Crystal  Symmetry  System  Functional  Remark  Result
Al substituting for Sc at the Σ3 (112)[1-10] symmetric tilt grain boundary in L12 Al3Sc  -  1.22 solute atoms per nm²  r2SCAN  -  minimum Al-Al distance 2.86 Å; minimum Al–Sc separation 2.89 Å; net atomic charge of the Al solute from Bader analysis -0.20 e; GB expansion along the plane normal, referenced to the clean GB -0.01 Å
amorphous HfO2 with 6.7 OH per nm²  -  recoil ejection of OH from the surface, kick along the outward normal to the group OH as a whole, which has 1 O-Hf bond to the surface and whose O lies 0.54 Å below the highest atom, 1.19 nm² cell at 0 K, one trajectory after a recoil of 6.675 eV  r2SCAN molecular dynamics  a learned potential made the glass  ΔE_pot at 6.35 fs 1.02 eV; ΔE_pot at 13.46 fs 2.37 eV; ΔE_pot at 20.19 fs 3.23 eV; ΔE_pot at 29.11 fs 4.05 eV; ΔE_pot at 39.61 fs 4.69 eV; ΔE_pot at 51.61 fs 5.07 eV
bilayer of H-WSTe (S-W-Te from the bottom) on WSe2 midway between AbA BcB and AbA CaC stacking  -  atomic planes listed from the bottom, A/B/C for anions, layers strained to share one in-plane unit cell  optB86b-vdW  not checked against measurements; sensitive to the choice of valence shells  E − E(AbA BcB) 20.89 meV per unit cell; interlayer spacing d (between the facing atomic planes) 3.190 Å
electron-induced loss of a singly charged chlorine cation from gas-phase LuOCl leaving neutral LuO and 2 free electrons  -  -  PBE0-D3(BJ)//ωB97X-D3(BJ)  not checked against measurements  thermodynamic threshold (T = 0 K) 17.33 eV
BCl3 on Si(100)-(2×1) with each dimer atom capped by a single F  -  molecular adsorption, coverage 0.85 nm⁻²  r2SCAN+rVV10  not checked against measurements; at best metastable, as a reacted form is lower in r2SCAN+rVV10  adsorption energy, negative when adsorption is favourable -0.29 eV
α-cristobalite SiO2(101) with 4.9 NH2 per nm²  -  band of the Si-N stretch of NH bonded to Hf and Si (mixed with the motion of the slab's own bonds; one mode per cell) at the reacting site after the step N-H* + HfCl4 → N-HfCl3* + HCl, 1.6 nm² cell  r2SCAN+rVV10  such values missed their lab check in r2SCAN+rVV10; one of several forms of this termination; the product may have lower forms  ω_harm 937 1/cm
beta-silicon nitride  P63/m, no. 176  As substitutional on Si (As_Si), net magnetization 1 μB (q = -2), 0 μB (q = -3)  HSE06  it has rearranged away from the named sites; one charge is never the lowest (negative U); such barriers missed their lab check, and real ones can be far lower  classical barrier for electron capture at charge state -2 (configuration-coordinate diagram) 0.01 eV; Eb (Marcus), electron capture, q = -2 0.01 eV
gaseous MnCp(NH2)  -  name: amido(cyclopentadienyl)manganese  r2SCAN-D4//ωB97X-D3(BJ)  not checked against measurements  vertical ionization energy 6.89 eV; adiabatic ionisation energy 6.75 eV; vertical electron affinity 0.06 eV; AEA 0.19 eV; anion vertical electron detachment energy (VEDE) 0.40 eV
a-InGaO (In:Ga = 3:1)  -  O atom (of a hydroxyl; neighbours Ga at 1.92 Å (which has 5 O), In at 2.14 Å (6 O), In at 2.25 Å (6 O); H at 1.021 Å; 1.02 Å from the defect) at interstitial H (charge +1; as a hydroxyl; nearest metals Ga at 2.4 Å, In at 2.5 Å, Ga at 2.5 Å, In at 2.5 Å and In at 2.6 Å), broadening = 1 eV, energy calibrated to expt. ZnO peak  r2SCAN with a full core hole  not checked against measurements; a learned potential made the glass; the structure isn't a minimum in HSE06  O K-edge σ_abs at peak 1 of 4 0.72 Mb; cross section at the 2nd of 4 maxima in the O K-edge NEXAFS 1.26 Mb; O K-edge XAS peak height (absolute cross section, 3rd of 4 peaks) 0.47 Mb; maximum cross-section of the 4th of 4 peaks in the O K-edge absorption spectrum 0.51 Mb
abstraction reaction TiCl4 + CH3 → TiCl3 + CH3Cl in the gas phase  -  -  ωB97M-V//ωB97X-D3(BJ)  -  κ_Eckart (highest TS, 100 °C) 1.4; κ_Eckart (highest TS, 200 °C) 1.2; κ_Eckart (highest TS, 300 °C) 1.1; κ_Eckart (highest TS, 400 °C) 1.1
the gas-phase dissociative electron attachment e⁻ + CF3OO → CF3O + O⁻  -  parent molecule: trifluoromethylperoxyl radical  PBE0-D3(BJ)//ωB97X-D3(BJ)  not checked against measurements  thermodynamic threshold (T = 0 K) 1.25 eV
bare Cu(100) slab  -  reaction SiMe3(NMe2) → C5H14NSi* + H* (by C-H scission; SiMe3(NMe2) = (dimethylamino)trimethylsilane), A = 1.01 nm², P = 10 Pa  transition-state theory on rev-vdW-DF2//r2SCAN+rVV10  this method missed its lab check on sticking probabilities; assumes that the H is carried off  log10(r_net / s⁻¹) per site at 150 °C, competing reactions neglected -5.9; log10(r_net / s⁻¹) per site at 250 °C, competing reactions neglected -5.1; log10(r_net / s⁻¹) per site at 350 °C, competing reactions neglected -4.5; log10(r_net / s⁻¹) per site at 450 °C, competing reactions neglected -4.1
gas-phase dissociative ionization e⁻ + RhMeF2 → RhF2⁺ + CH3 + 2 e⁻  -  -  r2SCAN-D4//ωB97X-D3(BJ)  not checked against measurements  thermodynamic threshold (T = 0 K) 12.58 eV
oxygen vacancy with incorporated hydrogen near the interface between amorphous HfO2 and the amorphous SiO2 beneath it  -  0.3 Å into the a-HfO2 from interface 1  HISS  one site in one model; a metastable level in HSE06; the passivant doesn't stay bonded at the defect; includes a wider rearrangement of the stack; the same calculation in HSE06 missed its lab check  E(+3/+2) − EV, with EV of amorphous HfO2 5.94 eV; E(+2/+1) − EV, with EV of amorphous HfO2 0.04 eV
dissociative electron attachment to gas-phase AsOF yielding F⁻ and AsO  -  -  B2GP-PLYP-D3(BJ)//ωB97X-D3(BJ)  not checked against measurements  thermodynamic threshold (T = 0 K) 1.42 eV
gas-phase oxygen atom transfer reaction CuCl + N2O → CuOCl + N2  -  -  r2SCAN-D4//ωB97X-D3(BJ)  the same calculation in ωB97M-V missed its lab check on activation energies  enthalpy of the transition state at 298 K relative to the separated reactants for step 1 of 2 on the triplet pathway 102.8 kJ mol⁻¹
bare Au(111)  -  ordered monolayer of the thiol C7H8S (R-SH → RS* + ½ H2, R = benzyl), 4.58 molecules per nm², 2 per cell  optB88-vdW on rev-vdW-DF2 geometries  this kind of calculation missed its lab check; without the metal adatoms that real thiolates bind; such changes were mostly too negative; noisy by about 0.05 eV; without the herringbone reconstruction  work-function modification Δϕ due to the coating -1.43 eV
the gas-phase dissociative electron attachment e⁻ + TiFCl → TiCl + F⁻  -  -  ωB97M-V//ωB97X-D3(BJ)  not checked against measurements  thermodynamic threshold (T = 0 K) 3.05 eV
displacement of 3 H2O from aqueous [Mg(H2O)6]²⁺ by C6H5O7³⁻ to form [Mg(C6H5O7)(H2O)3]⁻  -  ligand, in any protonation state: citrate  PBE0-D3(BJ)/SMD//B3LYP-D4 with no outer waters  the same calculation in ωB97M-V/SMD missed its lab check; the method's mean absolute error on like measurements is 8.8 log units  log10 of the stability constant at 25 °C 18.3
amorphous Al2O3 with 7.2×10¹⁴ OH/cm²  -  Mo(CO)6 adsorbed on a full inhibitor layer of benzotriazole (bound by benzotriazole + OH* → C6H4N3* + H2O; 3.6 per nm²), less one molecule per cell,, lateral cell area: 1.11 nm²  transition-state theory on optB88-vdW//r2SCAN+rVV10  not checked against measurements; one patch of a glass that a learned potential made; the slab has a lower form; with estimated vibrations  Arrhenius activation energy of molecular desorption at 250 °C 0.79 eV; log10 of the molecular desorption rate constant in s⁻¹ at 150 °C 7.0; log10 of the molecular desorption rate constant in s⁻¹ at 250 °C 8.8; log10 of the molecular desorption rate constant in s⁻¹ at 350 °C 10.0
near-interface V_O for SiO2 on the polar c-plane faces of 4H-SiC  -  0.4 Å into the amorphous SiO2 from interface 2, the C face, (000-1), of 4H-SiC against SiO2, total charge +1, reaction: among the atoms of Si-H-C, a step that breaks C-H and forms C-Si and O-H  r2SCAN + harmonic transition-state theory  one path at one site in one model; a more direct path may be much lower; more than one step, with one saddle converged; the products have a lower arrangement; only H's modes are counted; no tunnelling; not checked against measurements  KIE (kH/kD) of the reverse reaction at 125 °C 4.2; KIE (kH/kD) of the reverse reaction at 400 °C 2.4
sphalerite-structure Al0.67Sc0.33N:Ga (25 at.% of cations)  -  zero external stress, random alloy modelled by one Al20Sc16Ga12N48 SQS  PBEsol  not checked against measurements  total energy difference with respect to the wurtzite phase 79.8 meV per formula unit
RhCl(PF3)2 + Si2H6 → RhH(PF3)2 + SiH3SiH2Cl (gas-phase ligand exchange)  -  -  ωB97X-D3(BJ)  -  reacting Rh-Cl bond length in reactant 1 2.26 Å; Mayer bond order of the reacting Rh-Cl bond in the first reactant 0.86; net charge on the Rh atom in reactant 1 by Hirshfeld partitioning 0.13 e; second reactant's reacting Si–H bond length 1.49 Å; second-reactant Mayer bond order for the Si–H bond that undergoes reaction 0.95; Si Hirshfeld charge (reaction site, second reactant) 0.2 e
the reactant complex of the gas-phase insertion RhCl(CO)2 + SiCl2 → Rh(SiCl3)(CO)2  -  singlet  r2SCAN-D4//ωB97X-D3(BJ)  not checked against measurements  298 K enthalpy referenced to the isolated reactants -136.9 kJ mol⁻¹